{"formula": "Pb3ZnSe4", "sg": "R-3m", "xc": "PET-OMAD-S (machine-learned potential)", "softest optical mode frequency at q = 0 (negative if unstable) [cm-1]": 33.02}